DFT results

* monoclinic Sn3Ag8 (C2/m, #12): DFT-r2SCAN volume 19.1 Å³ per atom
* trigonal WZr2Hf3N6 (P3m1, #156): HISS calculated band gap 0.00 eV
* hexagonal Fe6TiGe4Si2 (P6/mmm, #191), +3% uniaxial strain along [1-100], other dimensions held: HSEsol (remark: doubtful: the run may have ended in a false, metastable or unconverged electronic or spin state) density of states within about 0.4 eV of the Fermi level 0.324 states/eV per atom, largest spin moment on one atom 2.717 μB
* rhombohedral Au2Ir3 (R-3m, #166): TM density of states within about 0.2 eV of the Fermi level 1.026 states/eV per atom